First-principles data

r²SCAN with half a core hole run on gallium zinc oxide (amorphous, 2 Ga per 1 Zn), O atom (neighbours Ga at 1.84 Å (which has 4 O), Ga at 1.85 Å (5 O), Zn at 2.09 Å (4 O)), quenched structure 4, no defects, broadening of 1 eV, energy axis shifted so the ZnO peak matches experiment (remark: not checked against measurements; a learned potential made the glass) finished: peak cross-section of the O K-edge absorption (1st of 3 peaks) = 1.19 Mb, peak cross-section of the O K-edge absorption (2nd of 3 peaks) = 0.99 Mb, peak cross-section of the O K-edge absorption (3rd of 3 peaks) = 0.53 Mb
HSE06 on r²SCAN+rVV10 geometries run on beryllium- and silicon-codoped wurtzite GaN, with 25% and 25% of cation sites occupied, respectively, zero stress, single Ga24Be12Si12N48 SQS, homogeneous polarization switching via the nonpolar h-BN-like phase (remark: not checked against measurements) finished: switching barrier = 484.0 meV per formula unit
r²SCAN+rVV10 run on otherwise clean Si(001)-2×1, gain peak (mostly the Si-H stretch of SiH bonded to two Ge and Si) in the infrared difference spectrum (after less before, reacting groups only, field normal to the surface, 20 cm-1 line width) of the step SiH2* → SiH* + H* (bridging neighbouring atoms of two dimers in one row (Ge and Ge)), 2.4 nm² cell (remark: not checked against measurements; the product may have lower forms) finished: infrared intensity gained (per cell, as that of one line of the same height) = 2.9 km/mol
HSE run on O vacancy close to the GaN(1-100)/SiO2 interface, z = 2.3 Å into a-SiO2 (z = 0 at interface 1), bonding neighbors: 2 Si (remark: one site in one model; this method missed its lab check) finished: isotropic Si-29 hyperfine coupling of the atom with the most spin (charge state +1) = -1036.2 MHz
RPBE//rev-vdW-DF2 run on adsorbed Al(CH3)3 on Ru(0001) bearing 1.3 preadsorbed 1,1,1,5,5,5-hexafluoroacetylacetonate (hfac) groups per nm², 1.59 nm² cell, hfac: hexafluoroacetylacetonate (remark: the same calculation in rev-vdW-DF2 missed its lab check on clean surfaces; an adsorbed state may be short-lived) finished: adsorption energy (negative if bound) = -0.24 eV
HSE run on Mg-for-Ga substitution at a Ga dangling bond with three N back-bonds near the interface of Si3N4 on polar GaN surfaces, 0.6 Å from the Si3N4/Ga-face GaN(0001) interface (interface 1), on the GaN side (remark: one site in one model; one charge is only metastable; this method missed its lab check) finished: transition level above valence band of GaN (0/-1) = 3.47 eV
PBEsol on rescaled r²SCAN geometries run on HfN (Fm-3m), Cl trapped at a vacancy of N, Cl next to 6 Hf and 12 N (remark: not checked against measurements; the small cell strains the interstitial, raising its energy) finished: binding energy of interstitial Cl to the vacancy (positive if they attract, without zero-point energy) = 5.70 eV, binding energy of interstitial Cl to the vacancy (positive if they attract, with zero-point energy from r2SCAN) = 5.70 eV
DD-r²SCAN run on zinc-blende InP (F-43m), In on P's site, in its lowest form at each charge finished: isotropic principal value of the elastic dipole (positive if it expands the crystal) (charge +1, Fermi level at the valence band top) = 8.9 eV
PBEsol on rescaled r²SCAN geometries run on orthorhombic Cu-Al compound Cu3Al (Pmmn), freestanding 0.74-nm-diameter nanowire oriented along the [001] direction, transport along the wire at 300 K, repeat unit Al4Cu12 (16 atoms), axes chosen so that a is shorter than b (remark: not checked against measurements) finished: ballistic conductance = 4.93 G₀, ballistic conductance per cross-sectional area = 0.891 ×10¹⁵ S/m², ratio to the bulk's ballistic conductance per area = 0.931, ratio to the bulk's conductivity (at the same constant relaxation time) = 0.760
r²SCAN run on amorphous Ga-Zn oxide (Ga:Zn = 1:1), H atom (neighbours Zn at 1.68 Å (which has 3 O), Zn at 1.72 Å (3 O); nearest O at 2.60 and 2.82 Å) at an O vacancy holding one H (charge 0; as H on metal; the missing O was bonded to 1 Ga and 3 Zn; nearest metals Zn at 1.9 Å, Zn at 2.1 Å, Ga at 2.1 Å, Zn at 3.0 Å and Ga at 3.3 Å) (remark: a learned potential made the glass; the structure isn't a minimum in HSE06; it may ionize in a larger cell; this form is never the stable one in HSE06) finished: net s spin on the atom (in its PAW sphere) = 0.004 electrons
transition-state theory on RPBE run on individual Zn atom on the (100) surface of Fe (remark: the same calculation in r2SCAN+rVV10 missed its lab check on barriers; the prefactor is assumed, and may be tenfold off) finished: rate per path of exchange with a surface atom (25 °C) = 440 s⁻¹, rate per path of exchange with a surface atom (100 °C) = 51000 s⁻¹, rate per path of exchange with a surface atom (250 °C) = 1.1e+07 s⁻¹, rate per path of exchange with a surface atom (400 °C) = 2.3e+08 s⁻¹
r²SCAN ΔSCF run on amorphous In-Ga-Zn oxide (In:Ga:Zn = 1:1:2), O atom (of a hydroxyl; neighbours Zn at 2.08 Å (which has 4 O), Zn at 2.11 Å (4 O), In at 2.13 Å (5 O); H at 0.988 Å; 0.99 Å from the defect) at interstitial H (charge +1; as a hydroxyl; nearest metals Zn at 2.4 Å, Zn at 2.6 Å, Ga at 2.6 Å, In at 2.8 Å and Ga at 2.8 Å) (remark: a learned potential made the glass; without the cell's charged background, about 0.2 eV higher per unit of positive charge) finished: core-level O 1s binding-energy shift (relative to its element's mean in the defect-free film) = 1.62 eV
RPBE run on Mg at the coincidence interface of Ir(111) with bcc Ta(110), one solute atom per 0.77 nm², matched at 6:5 surface cells, rotated by 19.5°, Ta strained by 0.8% and -1.3% (remark: not checked against measurements; an idealized interface, with no sites tried inside the Ta) finished: segregation energy from a substitutional site in bulk Ir (negative if bound) (most stable site) = -0.12 eV
GGA-PBEsol run on cubic Ta (Im-3m), helium interstitial at an edge dislocation with Burgers vector b = 1/2⟨111⟩, b = 1/2⟨111⟩, line direction ⟨112⟩, slip plane (110), defect spacing of 8.0 Å along the line finished: distance from He to its nearest atom (at the core) = 2.00 Å, Löwdin charge of He (at the core) = 0.20 e, distance of its best site from the core's centre = 1.6 Å, excess Voronoi volume of its best site in the clean core = 4.9 %
PBEsol on r²SCAN geometries run on hexagonal Ti2AlC (titanium aluminum carbide) (P6_3/mmc), interstitial chromium (Cr_i) (remark: not checked against measurements) finished: solution energy (against bulk Cr) = 2.36 eV
HSE run on beta-Ga2O3 (C2/m), Be on Ga's site next to Zr on Ga's site, in its lowest form at each charge (remark: not checked against measurements) finished: change in formation energy at a hydrostatic volume change of -1.5% (charge 0) = -17 meV, change in formation energy at a hydrostatic volume change of +1.5% (charge 0) = 12 meV, change in formation energy at -2% biaxial strain in the (001) plane (charge 0) = 1 meV, change in formation energy at +2% biaxial strain in the (001) plane (charge 0) = -9 meV, change in formation energy at -1% strain under uniaxial stress along [100] (charge 0) = 6 meV, change in formation energy at +1% strain under uniaxial stress along [100] (charge 0) = -5 meV